Relaxed structures from a DFT study of an Al vacancy near the interface of SiO2 on the polar faces of Al0.25Ga0.75N

They can include metastable forms and reference structures, such as a clean host or a free molecule. Learned potentials proposed many of the starting structures, and made any amorphous part.

A periodic cell (Al19Ga59H6N75O73Si33, charge -3), relaxed in r2SCAN:
265
Lattice="11.4786 0 0 -0.4415 11.4701 0 0.8757 -0.6175 24.9292" pbc="T T T"
N 8.46 7.171 0.472
N 2.256 8.845 0.455
N 4.581 11.065 0.533
N 5.407 7.915 0.637
N 9.364 4.143 0.659
N 6.224 4.883 0.726
N 1.848 0.432 0.806
N 7.19 1.889 0.84
N 1 3.38 0.814
N 3.251 5.742 0.76
N 0.154 6.456 0.753
N 10.7 9.56 0.764
N 7.741 10.321 0.801
N 10.342 1.123 0.903
N 4.108 2.688 0.923
Ga 8.006 5.403 1.249
Ga 10.255 7.727 1.212
Ga 6.737 0.07 1.349
Ga 3.703 0.833 1.3
Ga 11.121 4.682 1.313
Ga 7.172 8.513 1.306
Ga 4.063 9.299 1.258
Al 0.993 10.08 1.302
Ga 8.974 2.375 1.392
Ga 2.754 3.959 1.403
Al 5.004 6.176 1.357
Al 9.449 10.838 1.427
Al 0.565 1.64 1.458
Ga 5.879 3.158 1.487
Ga 1.898 7.087 1.459
N 4.269 9.255 3.115
N 0.883 10.125 3.106
N 11.09 4.631 3.24
N 8.002 5.432 3.224
N 5.001 6.194 3.24
N 10.209 7.722 3.169
N 7.147 8.457 3.239
N 6.724 0.105 3.284
N 3.681 0.83 3.258
N 0.579 1.665 3.309
N 8.924 2.388 3.325
N 2.791 3.92 3.322
N 9.349 10.791 3.289
N 5.874 3.197 3.394
N 1.887 6.829 3.432
Ga 1.895 0.27 3.842
Al 3.281 5.655 3.836
Ga 0.033 6.428 3.78
Al 5.368 7.999 3.825
Ga 10.76 9.515 3.821
Ga 10.286 1.105 3.893
Ga 7.167 1.857 3.948
Ga 4.091 2.6 3.925
Ga 0.996 3.434 3.915
Ga 9.338 4.179 3.905
Al 6.29 4.965 3.905
Ga 8.476 7.216 3.871
Ga 7.586 10.267 3.885
Ga 4.498 10.948 3.874
Al 1.912 7.122 5.545
N 3.224 5.747 5.737
N 5.379 8.02 5.75
N 1.893 0.356 5.804
N 10.271 1.119 5.832
N 0.961 3.467 5.846
N 9.408 4.217 5.849
N 6.289 4.969 5.8
N 0.125 6.462 5.764
N 8.481 7.238 5.822
N 10.71 9.518 5.78
N 7.563 10.306 5.849
N 7.152 1.842 5.888
N 4.076 2.649 5.867
N 4.554 11.01 5.859
N 2.351 8.72 6.279
Ga 3.66 0.832 6.442
Ga 0.573 1.64 6.416
Ga 8.941 2.404 6.431
Ga 2.744 3.988 6.421
Al 11.16 4.727 6.412
Ga 10.275 7.74 6.402
Al 4.111 9.252 6.436
Ga 1 10.034 6.401
Ga 9.372 10.784 6.396
Al 6.71 0.086 6.45
Ga 5.854 3.188 6.469
Ga 8.042 5.462 6.495
Ga 4.958 6.258 6.473
Ga 7.13 8.498 6.466
N 11.132 4.661 8.297
N 10.22 7.752 8.347
N 9.363 10.785 8.339
N 6.715 0.117 8.352
N 3.632 0.874 8.42
N 0.589 1.61 8.365
N 8.932 2.392 8.354
N 5.829 3.224 8.434
N 2.79 3.889 8.359
N 7.107 8.471 8.439
N 4.215 9.236 8.36
N 0.966 10.12 8.413
N 8.002 5.434 8.452
N 5.047 6.234 8.473
Ga 2.348 8.723 8.59
N 1.895 6.889 8.804
Al 1.882 0.384 8.944
Ga 10.264 1.11 8.928
Al 4.087 2.661 8.926
Ga 11.516 6.446 8.921
Ga 7.17 1.903 9.002
Ga 0.998 3.413 8.995
Ga 9.381 4.164 9.005
Ga 3.295 5.622 9.036
Ga 10.683 9.523 8.972
Ga 7.595 10.281 8.965
Ga 4.53 11.015 9.003
Al 6.295 4.946 9.125
Ga 8.475 7.231 9.082
Al 5.395 7.999 9.141
N 10.257 1.13 10.845
N 4.058 2.699 10.787
Al 1.86 6.993 10.767
N 2.343 8.779 10.784
N 1.885 0.405 10.892
N 0.964 3.337 10.942
N 9.404 4.107 10.926
N 11.539 6.502 10.868
N 7.623 10.297 10.891
N 7.229 1.909 10.95
N 3.203 5.695 11.049
N 8.485 7.232 11.029
N 10.697 9.556 10.967
N 4.496 11.016 11.003
N 6.293 4.926 11.097
N 5.322 8.063 11.12
Ga 1.044 10.025 11.19
Ga 3.69 0.935 11.303
Ga 6.734 0.124 11.516
Al 0.506 1.579 11.499
Al 8.983 2.376 11.534
Ga 11.181 4.71 11.501
Ga 9.369 10.837 11.455
Ga 5.801 3.08 11.582
Ga 2.716 3.905 11.668
Ga 8.136 5.407 11.669
Ga 10.29 7.73 11.722
Ga 7.176 8.533 11.657
Al 3.9 9.3 11.663
Ga 4.933 6.218 11.799
O 11.717 1.06 13.142
O 5.249 2.115 13.105
O 9.274 2.157 13.24
H 2.736 3.646 13.177
H 10.43 7.914 13.237
O 3.032 9.52 13.224
O 6.934 -0.088 13.287
O 11.385 5.072 13.269
O 8.695 5.275 13.403
O 7.555 8.917 13.424
O 5.04 6.155 13.647
O 9.115 11.063 13.672
Si 10.3 1.117 13.91
Si 7.546 10.414 13.994
Si 10.095 5.224 14.194
Si 5.335 2.307 14.7
Si 3.178 9.233 14.809
O 6.451 3.491 14.927
Si 4.269 6.318 15.046
O 3.407 7.673 15.075
O 3.828 2.636 15.221
O 3.132 5.16 15.224
O 10.145 6.542 15.192
O 4.488 10.075 15.178
O 10.201 4.01 15.27
O 10.652 1.462 15.459
O 5.8 1.061 15.619
O 7.082 10.503 15.553
O 1.234 3.21 15.68
Si 2.78 3.704 15.82
O 1.914 9.588 15.805
Si 5.564 10.968 15.948
Si 11.14 2.936 15.991
O 7.877 5.535 16.038
Si 7.246 4.025 16.221
O 5.244 6.403 16.387
Si 9.053 6.654 16.355
O 8.703 8.246 16.595
O 10.94 9.713 16.71
O 8.269 2.923 16.825
Si 1.016 9.435 17.151
O 3.056 3.797 17.395
O 6.118 4.169 17.388
Si 9.503 9.399 17.426
O 5.246 10.652 17.491
O 10.766 3.014 17.585
Si 5.732 5.691 17.776
O 9.613 6.197 17.81
O 8.59 10.712 17.762
O 1.102 7.981 17.925
Si 9.231 2.925 18.14
O 1.514 10.574 18.222
O 7.049 6.256 18.597
Si 3.199 4.633 18.745
O 4.483 5.63 18.79
O 1.909 5.589 18.92
O 9.936 8.902 18.911
Si 5.518 -0.394 19.03
O 9.079 1.568 18.986
Si 8.577 5.769 18.984
Si 8.56 0.05 19.116
O 4.545 0.909 19.122
O 8.76 4.155 19.106
Si 1.456 7.102 19.27
O 6.998 0.08 19.441
Si 1.766 -0.349 19.749
O 3.413 3.46 19.819
O 4.553 9.753 19.837
O 2.154 1.207 19.949
O 2.691 7.857 19.983
Si 3.636 1.884 20.075
Si 10.065 9.827 20.248
O 11.272 10.885 20.167
O 9.029 6.495 20.343
O 11.686 6.861 20.298
O 8.759 10.75 20.391
Si 3.349 9.13 20.745
O 2.233 10.301 20.796
Si 10.315 7.111 21.119
O 10.235 8.707 21.372
O 4.409 1.94 21.477
O 5.744 -0.273 22.089
O 3.656 8.643 22.261
Si 5.258 1.165 22.593
O 10.164 6.455 22.616
O 6.162 8.617 23.099
O 1.547 7.316 23.22
O 6.48 1.932 23.328
O 10.208 1.929 23.329
O 5.307 4.148 23.309
O 8.772 4.096 23.333
O 11.486 4.289 23.31
O 7.405 6.251 23.346
O 1.519 0.865 23.419
O 2.738 4.707 23.352
O 8.164 -0.576 23.51
O 4.681 6.589 23.513
O 8.748 8.332 23.51
Ga 5.979 10.344 23.532
O 10.29 10.376 23.55
Si 2.687 8.382 23.58
O 2.014 9.879 23.607
O 4.09 0.715 23.687
Ga 7.013 3.717 23.732
Ga 1.197 5.592 23.744
Si 8.953 6.748 23.674
Si 10.198 3.464 23.782
Si 6.147 7.228 23.813
Ga 11.265 0.596 23.868
Si 4.176 5.084 23.896
Si 2.697 -0.039 23.996
Si 8.832 9.861 23.967
H 8.018 1.241 24.745
H 1.908 2.748 24.719
H 11.508 9.02 24.674
H 5.067 2.113 24.842

A periodic cell (Al19Ga59H6N75O73Si33, charge -3), relaxed in r2SCAN:
265
Lattice="11.4786 0 0 -0.4415 11.4701 0 0.8757 -0.6175 24.9292" pbc="T T T"
N 8.449 7.189 0.474
N 2.257 8.842 0.458
N 9.355 4.16 0.648
N 5.394 7.957 0.632
N 4.585 11.073 0.55
N 6.218 4.892 0.7
N 0.135 6.46 0.739
N 1.841 0.448 0.832
N 7.187 1.908 0.841
N 1.008 3.41 0.81
N 3.257 5.744 0.756
N 10.712 9.585 0.8
N 7.749 10.336 0.8
N 10.342 1.149 0.896
N 4.102 2.717 0.922
Ga 10.242 7.732 1.208
Ga 4.064 9.302 1.19
Al 1.007 10.099 1.25
Ga 6.753 0.094 1.334
Ga 3.711 0.878 1.308
Ga 11.116 4.683 1.311
Ga 7.985 5.409 1.265
Ga 7.165 8.524 1.308
Ga 8.97 2.4 1.391
Al 5.002 6.183 1.413
Ga 1.9 7.005 1.435
Al 9.445 10.871 1.414
Al 0.562 1.689 1.453
Ga 5.867 3.186 1.491
Ga 2.763 3.997 1.517
N 1.028 10.073 3.148
N 11.11 4.662 3.24
N 8.035 5.424 3.231
N 5.217 6.288 3.184
N 10.148 7.761 3.16
N 7.12 8.542 3.239
N 4.076 9.241 3.165
N 6.74 0.098 3.277
N 3.707 0.834 3.265
N 0.545 1.643 3.306
N 8.927 2.394 3.327
N 9.397 10.807 3.278
N 5.878 3.205 3.394
N 2.727 3.834 3.352
N 1.749 7.166 3.394
Ga 1.909 0.385 3.849
Ga -0.013 6.477 3.77
Al 5.377 7.955 3.826
Al 2.331 8.88 3.785
Ga 10.737 9.511 3.816
Ga 10.277 1.123 3.909
Ga 7.158 1.885 3.95
Ga 4.067 2.688 3.933
Ga 1.018 3.45 3.929
Ga 9.358 4.193 3.911
Al 6.262 5 3.894
Ga 8.414 7.223 3.858
Ga 7.624 10.287 3.894
Ga 4.542 11.015 3.89
Al 1.991 6.888 5.48
N 0.139 6.423 5.749
N 5.391 8.023 5.749
N 2.391 8.767 5.698
N 1.903 0.332 5.804
N 10.276 1.1 5.844
N 6.309 4.952 5.803
N 8.487 7.233 5.816
N 10.737 9.499 5.767
N 7.16 1.828 5.889
N 4.096 2.624 5.883
N 0.955 3.43 5.867
N 9.419 4.2 5.858
N 7.589 10.303 5.852
N 4.571 10.99 5.862
N 3.191 5.759 6.169
Ga 3.675 0.831 6.443
Ga 0.577 1.624 6.43
Ga 8.946 2.393 6.436
Ga 2.757 3.965 6.414
Al 11.171 4.695 6.42
Ga 10.292 7.708 6.388
Al 4.105 9.22 6.399
Ga 1.034 9.991 6.382
Ga 9.394 10.768 6.406
Al 6.73 0.077 6.454
Ga 5.86 3.185 6.471
Ga 8.046 5.447 6.49
Ga 4.966 6.23 6.452
Ga 7.136 8.489 6.461
N 11.144 4.642 8.31
N 10.223 7.735 8.34
N 4.151 9.198 8.32
N 9.39 10.755 8.347
N 6.725 0.089 8.354
N 3.641 0.845 8.424
N 0.595 1.565 8.378
N 8.939 2.369 8.361
N 5.837 3.204 8.444
N 2.777 3.831 8.389
N 7.102 8.465 8.437
N 1.018 10.062 8.36
N 8.014 5.415 8.455
N 5.085 6.224 8.501
N 1.88 6.932 8.828
Al 1.895 0.348 8.94
Ga 10.269 1.088 8.934
Al 4.092 2.644 8.935
Ga 3.275 5.632 8.875
Ga 11.517 6.429 8.926
Ga 2.361 8.755 8.874
Ga 7.173 1.888 9.005
Ga 1.008 3.381 9.007
Ga 9.389 4.147 9.008
Ga 10.712 9.493 8.972
Ga 7.612 10.259 8.966
Ga 4.536 10.991 8.982
Al 6.3 4.931 9.133
Ga 8.471 7.212 9.075
Al 5.392 7.971 9.128
N 10.262 1.101 10.85
N 4.072 2.662 10.796
Al 1.865 6.923 10.792
N 1.893 0.362 10.895
N 9.405 4.081 10.932
N 11.537 6.466 10.876
N 2.334 8.748 10.866
N 7.635 10.27 10.892
N 7.236 1.88 10.956
N 0.963 3.3 10.958
N 3.211 5.661 11.014
N 8.488 7.212 11.025
N 10.723 9.534 10.973
N 4.503 10.981 10.986
N 6.302 4.898 11.107
N 5.317 8.056 11.12
Ga 3.702 0.906 11.297
Ga 1.045 10.015 11.315
Ga 6.743 0.096 11.509
Al 0.511 1.547 11.504
Al 8.989 2.35 11.535
Ga 11.182 4.672 11.512
Ga 9.377 10.81 11.455
Ga 5.809 3.056 11.59
Ga 2.73 3.886 11.649
Ga 8.137 5.383 11.67
Ga 10.29 7.697 11.722
Ga 7.176 8.507 11.657
Al 3.923 9.291 11.699
Ga 4.922 6.187 11.771
O 11.722 0.993 13.14
O 5.255 2.089 13.113
O 9.292 2.131 13.24
H 2.754 3.633 13.163
H 10.434 7.906 13.234
O 3.004 9.572 13.235
O 6.92 -0.132 13.282
O 11.392 5.057 13.277
O 8.703 5.268 13.403
O 7.555 8.887 13.428
O 5.034 6.148 13.628
O 9.108 11.035 13.679
Si 10.306 1.084 13.913
Si 7.541 10.384 13.996
Si 10.1 5.213 14.198
Si 5.336 2.295 14.704
Si 3.166 9.235 14.815
O 6.455 3.478 14.923
Si 4.26 6.315 15.022
O 3.383 7.666 15.024
O 3.833 2.632 15.233
O 3.128 5.155 15.215
O 10.151 6.533 15.194
O 4.495 10.044 15.188
O 10.196 3.996 15.272
O 10.662 1.446 15.457
O 5.798 1.044 15.619
O 7.079 10.484 15.555
O 1.233 3.199 15.674
Si 2.777 3.701 15.817
O 1.913 9.585 15.819
Si 11.14 2.924 15.99
O 7.875 5.535 16.032
Si 5.563 10.953 15.952
Si 7.242 4.026 16.216
O 5.231 6.417 16.369
Si 9.053 6.653 16.351
O 8.705 8.246 16.588
O 10.937 9.716 16.712
O 8.261 2.925 16.829
Si 1.01 9.433 17.163
O 3.038 3.807 17.395
O 6.105 4.179 17.371
Si 9.499 9.401 17.424
O 5.237 10.649 17.496
O 10.762 3.005 17.583
Si 5.724 5.703 17.758
O 9.608 6.198 17.809
O 8.585 10.713 17.76
O 1.094 7.977 17.931
Si 9.227 2.927 18.14
O 1.51 10.571 18.232
O 7.042 6.262 18.582
Si 3.197 4.641 18.744
O 4.476 5.645 18.774
O 1.906 5.593 18.938
O 9.931 8.905 18.91
Si 5.511 -0.389 19.034
O 9.073 1.57 18.987
Si 8.567 5.773 18.98
Si 8.555 0.052 19.115
O 4.541 0.915 19.131
O 8.756 4.159 19.104
Si 1.446 7.104 19.28
O 6.992 0.082 19.439
Si 1.757 -0.338 19.752
O 3.427 3.467 19.815
O 4.541 9.76 19.84
O 2.142 1.221 19.936
O 2.672 7.872 19.995
Si 3.626 1.89 20.079
Si 10.058 9.831 20.247
O 11.263 10.892 20.167
O 9.016 6.503 20.34
O 11.672 6.861 20.303
O 8.751 10.751 20.39
Si 3.335 9.145 20.75
O 2.225 10.323 20.808
Si 10.301 7.116 21.121
O 10.227 8.713 21.372
O 4.368 1.93 21.497
O 5.741 -0.264 22.085
O 3.643 8.666 22.267
Si 5.248 1.169 22.599
O 10.149 6.466 22.618
O 6.147 8.629 23.082
O 1.541 7.321 23.225
O 6.471 1.94 23.32
O 10.202 1.94 23.316
O 8.764 4.106 23.309
O 5.306 4.167 23.282
O 11.475 4.296 23.285
O 2.737 4.719 23.345
O 1.524 0.863 23.417
O 7.393 6.269 23.352
O 8.166 -0.565 23.512
O 4.666 6.603 23.518
O 8.739 8.346 23.508
Ga 5.984 10.353 23.523
Si 2.685 8.377 23.582
O 10.298 10.385 23.563
O 4.099 0.69 23.707
Ga 7.005 3.728 23.731
Ga 1.188 5.587 23.733
Si 8.941 6.761 23.678
O 2.002 9.873 23.657
Si 10.186 3.477 23.77
Si 6.134 7.242 23.808
Ga 11.264 0.618 23.865
Si 4.175 5.085 23.9
Si 2.694 -0.034 24.013
Si 8.836 9.873 23.966
H 8.017 1.268 24.746
H 1.935 2.796 24.717
H 11.53 9.058 24.709
H 5.043 2.167 24.842

A periodic cell (Al19Ga59H6N75O73Si33, charge -3), relaxed in r2SCAN:
265
Lattice="11.4786 0 0 -0.4415 11.4701 0 0.8757 -0.6175 24.9292" pbc="T T T"
N 2.262 8.84 0.407
N 8.462 7.182 0.475
N 9.367 4.156 0.641
N 5.397 7.928 0.643
N 4.586 11.059 0.558
N 6.215 4.889 0.714
N 3.265 5.712 0.677
N 0.129 6.444 0.663
N 1.837 0.411 0.828
N 7.189 1.902 0.843
N 0.999 3.386 0.802
N 10.717 9.568 0.795
N 7.749 10.325 0.799
N 10.339 1.134 0.898
N 4.1 2.69 0.93
Ga 10.268 7.714 1.228
Ga 4.06 9.289 1.206
Ga 6.755 0.084 1.344
Ga 3.703 0.844 1.314
Ga 11.124 4.697 1.322
Ga 8.002 5.406 1.255
Ga 1.886 7.022 1.279
Ga 7.185 8.515 1.303
Al 1.011 10.061 1.271
Al 0.559 1.656 1.449
Ga 8.976 2.397 1.394
Ga 2.748 3.972 1.409
Al 4.986 6.171 1.359
Al 9.45 10.852 1.418
Ga 5.872 3.17 1.495
N 11.133 4.681 3.236
N 7.999 5.445 3.219
N 4.982 6.221 3.232
N 1.939 7.012 3.225
N 10.233 7.725 3.169
N 7.122 8.487 3.229
N 4.079 9.221 3.164
N 1.049 9.985 3.153
N 6.731 0.089 3.276
N 3.683 0.847 3.267
N 0.586 1.64 3.298
N 8.931 2.406 3.321
N 2.761 3.991 3.316
N 9.399 10.798 3.277
N 5.865 3.208 3.394
Al 5.379 7.981 3.845
Ga 10.743 9.492 3.842
Ga 1.905 0.311 3.882
Ga 10.283 1.125 3.913
Ga 0.993 3.446 3.931
Ga 9.37 4.215 3.922
Al 6.274 4.982 3.926
Al 3.221 5.75 3.95
Ga 0.142 6.481 3.932
Ga 8.487 7.221 3.885
Al 2.342 8.758 3.905
Ga 7.618 10.273 3.902
Ga 4.524 11.002 3.916
Ga 7.166 1.877 3.958
Ga 4.068 2.663 3.952
N 3.362 5.6 5.741
N 5.374 8.026 5.743
N 2.432 8.987 5.7
N 1.871 0.374 5.815
N 10.265 1.111 5.838
N 6.335 4.96 5.806
N 11.397 6.381 5.774
N 8.438 7.257 5.822
N 10.716 9.517 5.778
N 7.58 10.31 5.848
N 7.149 1.835 5.885
N 4.079 2.605 5.878
N 0.952 3.451 5.851
N 9.388 4.167 5.855
N 4.601 11.022 5.866
Ga 3.661 0.812 6.44
Ga 0.565 1.65 6.43
Ga 8.928 2.391 6.439
Ga 2.747 3.997 6.427
Al 11.136 4.712 6.418
Ga 10.27 7.711 6.397
Al 4.08 9.248 6.394
Ga 1.035 9.993 6.382
Ga 9.39 10.774 6.407
Al 6.733 0.092 6.46
Ga 5.845 3.195 6.464
Ga 8.064 5.458 6.49
Ga 4.945 6.231 6.466
Ga 7.111 8.498 6.467
N 11.129 4.635 8.315
N 4.153 9.21 8.325
N 9.373 10.771 8.348
N 6.718 0.1 8.358
N 3.628 0.856 8.425
N 0.583 1.584 8.377
N 8.925 2.376 8.364
N 5.824 3.213 8.436
N 2.777 3.872 8.377
N 10.206 7.749 8.355
N 7.088 8.471 8.441
N 0.998 10.07 8.376
N 8.006 5.426 8.456
N 5.051 6.225 8.484
N 1.898 6.913 8.839
Ga 2.35 8.743 8.822
Al 1.878 0.355 8.929
Ga 10.257 1.1 8.936
Al 4.08 2.654 8.924
Ga 11.526 6.439 8.88
Ga 7.162 1.896 9.007
Ga 0.996 3.397 9.005
Ga 9.379 4.155 9.011
Ga 3.283 5.624 9.002
Ga 10.695 9.501 8.967
Ga 7.601 10.267 8.969
Ga 4.527 10.997 8.979
Al 6.294 4.94 9.121
Ga 8.467 7.223 9.079
Al 5.378 7.983 9.123
N 4.056 2.676 10.79
Al 1.842 6.946 10.795
N 2.322 8.762 10.847
N 1.873 0.376 10.885
N 10.249 1.115 10.852
N 9.392 4.091 10.936
N 11.522 6.479 10.855
N 7.62 10.282 10.895
N 7.223 1.893 10.956
N 0.958 3.315 10.957
N 8.473 7.221 11.03
N 10.7 9.544 10.971
N 4.49 10.99 10.988
N 6.289 4.913 11.101
N 3.197 5.672 11.053
N 5.307 8.057 11.115
Ga 3.681 0.911 11.268
Ga 1.025 10.023 11.269
Ga 6.727 0.109 11.511
Al 0.499 1.561 11.5
Al 8.976 2.361 11.54
Ga 11.171 4.692 11.498
Ga 9.364 10.822 11.452
Ga 5.798 3.07 11.583
Ga 2.714 3.884 11.671
Ga 8.129 5.395 11.673
Ga 10.28 7.706 11.712
Ga 7.166 8.518 11.656
Al 3.909 9.29 11.687
Ga 4.923 6.202 11.79
O 11.715 1.017 13.139
O 5.266 2.127 13.118
O 9.277 2.143 13.246
H 2.742 3.627 13.182
H 10.429 7.904 13.226
O 3.027 9.519 13.239
O 6.914 -0.112 13.285
O 11.386 5.07 13.267
O 8.696 5.28 13.41
O 7.542 8.9 13.427
O 5.035 6.169 13.645
O 9.103 11.048 13.682
Si 10.299 1.098 13.913
Si 7.535 10.399 13.993
Si 10.099 5.225 14.194
Si 5.35 2.324 14.707
Si 3.177 9.242 14.826
O 6.46 3.511 14.938
Si 4.28 6.326 15.051
O 3.43 7.689 15.104
O 3.844 2.647 15.239
O 3.138 5.172 15.237
O 10.155 6.542 15.198
O 4.465 10.116 15.195
O 10.205 4.009 15.271
O 10.664 1.459 15.457
O 5.828 1.082 15.628
O 7.075 10.493 15.554
O 1.244 3.212 15.677
Si 2.787 3.711 15.825
O 1.9 9.587 15.806
Si 11.149 2.935 15.985
Si 5.568 10.986 15.95
O 7.891 5.537 16.056
Si 7.258 4.029 16.234
O 5.263 6.4 16.389
Si 9.065 6.658 16.361
O 8.704 8.249 16.598
O 10.932 9.723 16.716
O 8.279 2.923 16.833
Si 1.008 9.439 17.154
O 3.051 3.803 17.405
O 6.133 4.17 17.405
Si 9.497 9.405 17.429
O 5.258 10.677 17.497
O 10.78 3.013 17.582
Si 5.745 5.695 17.781
O 9.626 6.211 17.82
O 8.583 10.717 17.769
O 1.093 7.986 17.93
Si 9.248 2.929 18.142
O 1.511 10.579 18.221
O 7.059 6.261 18.608
Si 3.208 4.643 18.75
O 4.491 5.64 18.791
O 1.919 5.601 18.932
O 9.932 8.908 18.916
Si 5.528 -0.37 19.033
O 9.098 1.574 18.995
Si 8.588 5.774 18.989
Si 8.566 0.061 19.123
O 4.551 0.93 19.138
O 8.779 4.16 19.108
Si 1.459 7.112 19.272
O 7.004 0.104 19.455
Si 1.763 -0.333 19.741
O 3.428 3.475 19.832
O 4.562 9.773 19.833
O 2.144 1.226 19.931
O 2.691 7.881 19.978
Si 3.627 1.896 20.083
Si 10.066 9.833 20.25
O 11.273 10.892 20.169
O 11.694 6.868 20.307
O 9.037 6.496 20.354
O 8.761 10.756 20.399
Si 3.352 9.155 20.73
O 2.24 10.33 20.791
Si 10.322 7.119 21.124
O 10.239 8.715 21.376
O 4.36 1.923 21.508
O 5.745 -0.268 22.093
O 3.662 8.675 22.249
Si 5.238 1.159 22.607
O 10.177 6.467 22.627
O 6.163 8.629 23.11
O 5.335 4.169 23.204
O 11.478 4.255 23.241
O 1.557 7.309 23.18
O 10.184 1.918 23.326
O 8.763 4.091 23.316
O 2.745 4.717 23.28
O 1.521 0.872 23.437
O 6.45 1.927 23.357
O 7.413 6.264 23.358
O 8.169 -0.566 23.519
O 4.69 6.594 23.486
O 8.748 8.342 23.505
Si 2.679 8.386 23.541
Ga 5.986 10.355 23.534
O 1.982 9.873 23.609
O 10.302 10.375 23.562
O 4.092 0.676 23.715
Ga 7.008 3.718 23.724
Ga 1.176 5.57 23.664
Si 8.962 6.761 23.679
Si 10.19 3.46 23.762
Si 4.191 5.071 23.819
Si 6.149 7.232 23.807
Ga 11.259 0.606 23.867
Si 2.685 -0.052 24.009
Si 8.839 9.868 23.967
H 8.019 1.258 24.748
H 1.903 2.752 24.708
H 11.536 9.04 24.704
H 5.067 2.115 24.849
